DFT results

1. InP in F-43m, Frank partial of interstitial type, Burgers vector 1/3⟨111⟩, line along ⟨110⟩, fault plane (111), lowest core structure found, dipole array with cores 21 Å apart: r²SCAN (remark: not checked against measurements; the cell has little or no gap, so it may not be converged) shortest In-P bond (at the In core) 2.49 Å, longest In-P bond (at the In core) 2.76 Å, shortest In-In bond (at the In core) 2.80 Å, longest In-In bond (at the In core) 2.88 Å